{"compound": "Li2NdCuOSeS", "space_group": "Pmmn, orthorhombic", "system": "N_O defect", "method": "the study of a defect (r2SCAN+rVV10, against HSE06's band edges)", "defect's formation energy in mid-gap, under the growth that favours it [eV]": 2.21}
{"compound": "SnO(SO4)", "space_group": "C2/c, monoclinic", "method": "hybrid DFT (HSE06)", "computed band gap [eV]": 4.93}
{"compound": "Sr12Al14O32Te", "space_group": "I-4", "method": "DFT (r2SCAN)", "density [g/cm³]": 3.63, "energy above competing phases [meV/atom]": 10, "cohesive energy [eV/atom]": 6.04}
{"compound": "Mg8Hg4Ti8O11", "space_group": "P-3m1, trigonal", "system": "(0001)-oriented surface", "method": "DFT (r2SCAN)", "work function [eV]": 4.28}
{"compound": "Cu13O7", "space_group": "C2/c", "method": "r2SCAN+U+rVV10", "remark": "the magnetic order is undecided", "largest atomic moment [μB]": 0.30, "magnetisation [T]": 0.05, "size of the spin polarisation at Fermi level [%]": 100, "lead of parallel spins over the best other order [meV per magnetic atom]": 0.0}
{"compound": "Mn5Ga3Ge2", "space_group": "Cmcm", "method": "DFT (r2SCAN)", "mean energy of a set of vacancies [eV]": 0.54}
{"compound": "Na3RhAu2Sn3", "space_group": "P-62m", "system": "(10-10) surface, slab: large", "method": "RPBE", "remark": "relaxed again to a volume 9% larger than its try's", "adsorption energy of H by RPBE [eV]": 0.03, "adsorption energy of CH3 by RPBE [eV]": 0.90, "adsorption energy of H less that of CH3 by RPBE [eV]": -0.87}
{"compound": "Ca12Ga8Al3Si12AsN36", "space_group": "P1", "system": "B on Si's site", "method": "r2SCAN, against HSE06's band edges", "defect's donor level, below the conduction-band bottom [eV]": 1.81, "defect's acceptor level, above the valence-band top [eV]": 1.82, "defect's deepest level, from the nearer band edge [eV]": 1.81}